Computed values

Calculations on the reaction Si-H* + SiHCl3 → Si-Cl* + SiH2Cl2 on Si(110), with one H on each top Si atom (1.25 nm² cell, gas at 10 Pa) with transition-state theory on optB88-vdW//r2SCAN+rVV10 (remark: r2SCAN+rVV10 missed its lab check on sticking probabilities) yield an Arrhenius parameter E_a for the rate constant from the adsorbed state at 250 °C of 1.83 eV, a log k (base 10, k in s⁻¹) for the surface reaction from the adsorbed state at 250 °C of -5.8, a log10 of the back-reaction rate constant in s⁻¹ at 250 °C of -6.5 and a lg of the reactive collision probability at the surface at 250 °C of -18.7.
With rev-vdW-DF2, we obtain for an ordered monolayer of the thiol C4H10S (R-SH → RS* + ½ H2, R = butyl) on pristine (110) facet of Ta (5.21 × 10¹⁴ molecules/cm², 2 per cell) (remark: this kind of calculation missed its lab check; such changes were mostly too negative) a work function shift ΔΦ on coating of -2.59 eV.
With HSE06 ΔSCF on r2SCAN+rVV10 geometries, we obtain for a surface In atom (bonded to 3 O, and to O of the adsorbate; 4.2 Å below the adsorbate-free surface's top heavy atom) beside adsorbed atomic O on bare amorphous InGaZnO4 (coverage 0.86 per nm²) (remark: its lab check passed, but had no case like this; one small patch, and a learned potential made the glass; its calibration, in a metal, may not carry over; a bond of the surface opens) an In 3d5/2 BE (vs. E_vac of the adsorbate-free surface, one-point calibration to experiment) of 450.68 eV.
Calculations on AlN (wurtzite), La content 33.3% of cation sites ((0001) film, +2% epitaxial strain, one Al32La16N48 SQS supercell) with HSE06 on r2SCAN+rVV10 geometries (remark: this method missed its lab check) yield a calculated band-gap energy (counting any defect levels) of 2.8 eV.
With r2SCAN+rVV10, we obtain for one N2 molecule in vitreous Si4O5N2 (at one cell's bottleneck, in a ring of 6 Si, 3 N and 3 O atoms, centred 2.06 Å from the nearest atom of the undisturbed glass, closest contact N to N 2.38 Å) (remark: not checked against measurements; a learned potential made the glass) an E_a for permeation (highest transition state on the easiest route through the glass vs. the free gas) of 2.65 eV, a diffusion barrier (highest point on the lowest-barrier path through the glass, relative to the lowest-energy site) of 2.76 eV and a zero-point energy (ZPE) correction to the energy barrier for permeation of 0.08 eV.
With rev-vdW-DF2//r2SCAN+rVV10, we obtain for the etch step (*O)3Si(OSi(CH3)3) + HCl(g) → (*O)2SiCl(OSi(CH3)3) + *OH (HCl breaking the Si-O back bond) on amorphous SiO2 with 2.1 OSiMe3 and 2.1 OH per nm² (at the Si that starts bonded to O at 1.59, O at 1.61, O at 1.65 and O at 1.65 Å, whose 1.65 Å bond breaks, 1.45 nm² cell) (remark: r2SCAN+rVV10 missed its lab check on barriers; one patch of a glass that a learned potential made; one site of one small amorphous model) an activation energy from the adsorbed state of 1.49 eV, a barrier height relative to the separated reactants of 1.13 eV and a back-reaction barrier of 2.05 eV.
With r²SCAN, we obtain for HfO2 in the tetragonal P42/nmc structure with Al replacing 6.25% of the cations, charge-balanced by vacancies on 1.56% of the O sites (lattice-matched to the polar phase's (001) plane under -3% biaxial strain, own minimum-energy orientation, cation disorder from a single Hf30Al2O63 SQS) (remark: not checked against measurements; the tetragonal cell is distorted, and is tetragonal only on average) a shortest pseudocubic lattice parameter of 4.860 Å, a pseudocubic lattice parameter b_pc, with a_pc ≤ b_pc ≤ c_pc of 5.086 Å and a longest cell edge in the pseudocubic setting of 5.252 Å.
With HSE06-D3(BJ)//r2SCAN+rVV10, we obtain for the reaction SnCl4* → Sn vacancy + SnCl4(g) at a top Sn atom (originally bonded to 5 O and 1 F) on fluorinated rutile SnO2(110), with 9.3 F per nm² (1.29 nm² cell) (remark: not checked against measurements; a state may be metastable; sensitive to the slab's thickness; the last uptake includes an O atom's return to its site) an etch product desorption energy of 1.64 eV.
Calculations on an ordered monolayer of the thiol C12H26S (R-SH → RS* + H*, R = dodecyl, H* on a surface anion) on pristine AlN(10-10) (2.59 × 10¹⁴ molecules/cm², 2 per cell) with rev-vdW-DF2 (remark: this kind of calculation missed its lab check) yield a ML thickness (top atom of uncoated substrate to top atom of film, leaving out H) of 9.1 Å.
Calculations on the reaction MoBr2* → MoBr* + Br* on Si-terminated tetragonal MoSi2(112) precovered with 12.1 O per nm² (1.24 nm² cell) with harmonic transition-state theory on r2SCAN+rVV10//rev-vdW-DF2 (remark: the same calculation in rev-vdW-DF2 missed its lab check on clean surfaces' barriers; the surface itself rearranges; the layer rearranges into a higher form than its reference, and a lower one may exist; the layer has a lower arrangement that the search missed; the saddle has no imaginary mode on a rigid slab; may include a further rebuilding of the surface; the products may have a lower form, or attract) yield a log10 of the reverse rate coefficient in s⁻¹ per surface site at 300 °C, for unit coverages of the reacting species of 3.9.
With rev-vdW-DF2, we obtain for the CH3CH2OH + I → CH3CH2O + HI reaction with all species adsorbed on Cu(111) (remark: this method missed its lab check; only an estimate, as no saddle converged) a transition-state energy relative to the separately adsorbed reactants of 1.61 eV.
Calculations on the gas-phase protolysis BBr3 + N2H4 → BBr2NHNH2 + HBr with CCSD(T)//ωB97X-D3(BJ) yield a H(products) − H(reactants) at 298 K of -77.1 kJ/mol.
With r2SCAN+rVV10//rev-vdW-DF2, we obtain for CF3CO* → CF3* + CO* on Rh(111) precovered with 6.0 O atoms/nm² (cell cross-section 1.01 nm^2) (remark: not checked against measurements; the slab's lower magnetic state isn't used) a surface reaction energy ΔE, each adsorbate in its own cell of -0.98 eV.
Calculations on the reaction TiCl4 → TiCl3* + Cl* on clean TiN(100) surface (surface cell area 1.16 nm², p = 10 Pa) with transition-state theory on r2SCAN+rVV10 (remark: this method missed its lab check on sticking probabilities; a structure isn't fully relaxed; the path was followed in a higher electronic state; the product can fall back, so it assumes a further step that takes 1 s) yield a log10(r_net / s⁻¹) per site at 150 °C, competing reactions neglected of -10.8, a log10(r_net / s⁻¹) per site at 250 °C, competing reactions neglected of -8.5, a log10(r_net / s⁻¹) per site at 350 °C, competing reactions neglected of -6.9 and a log10(r_net / s⁻¹) per site at 450 °C, competing reactions neglected of -5.8.
With HSE06 + Boltzmann transport with a constant mean free path, we obtain for Heusler InTiCu2 [Fm-3m, cubic] (cell and coordinates from the r²SCAN meta-GGA) (remark: the same calculation in r2SCAN missed its lab check) a 295 K Hall concentration (unsigned, from the mean Hall coefficient) of 2.92 ×10²² cm⁻³ and a Hall mobility μ_H at 295 K per nanometer of mean free path of 1.72 cm2/V·s.
With RPBE on rescaled rev-vdW-DF2 geometries, we obtain for Al in place of one Si atom 2.1 Å below the Sc-terminated ScSi(010) surface (axes c < a < b) (remark: the same calculation in rev-vdW-DF2 missed its lab check on pure metals; run without spin, though it may be magnetic) a substitution energy E_sub (Al on the Si site, elemental solid reference states) of 0.72 eV.
Calculations on an O atom (bonded to 4 In; 3.18 Å from the defect) at an O vacancy (charge +2; the missing O was bonded to 4 In; nearest metals In at 2.1 Å, In at 2.2 Å, In at 2.9 Å, In at 3.0 Å and In at 3.9 Å) in amorphous In2O3 with LAK on r2SCAN geometries (remark: such values missed their lab check; a learned potential made the glass) yield a NQCC C_Q for ¹⁷O of -3.10 MHz.
With rev-vdW-DF2//r2SCAN+rVV10, we obtain for the reaction MoCl5 → MoCl4* + Cl* at a full inhibitor layer of butyl(dimethylamino)dimethylsilane (bound by SiMe2(nBu)(NMe2) + H* → SiC6H15* + C2H7N; 2.7 per nm²), less one molecule per cell, on a-Al2O3 slab with 7.2 surface OH per nm² (simulation cell cross-section 1.11 nm²) (remark: not checked against measurements; one patch of a glass that a learned potential made; the reference layer relaxed to a lower form; the slab has a lower form) a reaction energy to the adsorbed products, relative to the separated reactants of -0.59 eV.
Calculations on a 5-layer stack of GaSe in AbbA BccB AbbA BccB AbbA stacking (stacking written from the bottom layer up, anion sites capitalized) with HSE06 on r2SCAN+rVV10 geometries (remark: not checked against measurements) yield an energy of the conduction band bottom at the zone centre with the top-side vacuum level set to zero of -3.617 eV, a contribution of layer 1 from the bottom to the conduction band minimum of 13 %, a contribution of layer 2 from the bottom to the conduction band minimum of 23 %, a contribution of layer 3 from the bottom to the conduction band minimum of 28 %, a contribution of layer 4 from the bottom to the conduction band minimum of 23 % and a contribution of layer 5 from the bottom to the conduction band minimum of 13 %.
Calculations on Si (Fd-3m) with Al on 1.56% of the Si sites (7.7×10²⁰ cm⁻³) (periodic array of neutral dopants, at the undoped r2SCAN lattice, no spin-orbit coupling) with r²SCAN (remark: not checked against measurements) yield a band velocity at the Fermi surface normalized to the undoped band's (corrected for the dopant array's band folding) of 0.98, a Bloch character of the unfolded band at the Fermi energy of 87 %, a relative Al weight in the band's Fermi-surface states of 4.2 % and a band weight on replaced host atom (undoped, at FS) of 1.6 %.
With r2SCAN + Boltzmann transport with a constant relaxation time, we obtain for α-AuSe [C2/m] (r2SCAN structure, axes b < c < a) (remark: this method missed its lab check on Hall coefficients for a constant mean free path; without dispersion, so weakly bound layers or chains may lie too far apart; a component's sign depends on the scattering that is assumed; so anisotropic that a polycrystal's value can lie far from the mean; numerically unsure, as it hardly conducts in one direction) a low-field ordinary Hall constant at 295 K, averaged over field directions (positive if hole-like) of -22.0 ×10⁻¹⁰ m³/C.
With r²SCAN, we obtain for AlN, layered hexagonal, buckling suppressed by constraint, cation-site dopants Mg (25%) and Hf (25%) (relaxed lattice parameters and positions (zero stress), one Al24Mg12Hf12N48 SQS, no configurational averaging) (remark: not checked against measurements) a unit-cell edge length a of 3.487 Å and a c of 4.333 Å.
Calculations on the gas-phase reaction Hf(OSiMe3)4 → Hf(OSiMe3)3 + OSiMe3 with a collision-limit estimate on ωB97M-V//PBE0-D3(BJ) (remark: not checked against measurements) yield a log10 of an upper bound on the high-pressure rate constant in s⁻¹ at 200 °C of -43.3, a log10 of an upper bound on the high-pressure rate constant in s⁻¹ at 300 °C of -32.0 and a log10 of an upper bound on the high-pressure rate constant in s⁻¹ at 400 °C of -24.1.
Calculations on the reaction Si-CH3 + HCl → Si-Cl + CH4 of one molecule with one Si-CH3 bond in amorphous porous organosilicate (SiCOH) with a 2:3 molar ratio of methyl groups to silicon (Si27C18O45H54 structural model) (at one 1.84 Å bond picked for a low transition state, with the attacked Si bonded to O at 1.62, O at 1.62, O at 1.63 and C at 1.84 Å, and the leaving C to 3 H and 1 Si at angles of 111°, 111° and 112° to the bond) with r2SCAN on r2SCAN+rVV10 geometries (remark: barely checked against measurements; the glass is a bond-switching model; probably about 0.2 eV too low, to judge by coupled cluster on molecules) yield an energy of the transition state with respect to the separated reactants (free molecule and glass) of 1.65 eV and an E_TS − E(lowest state of the molecule beside the bond) of 1.89 eV.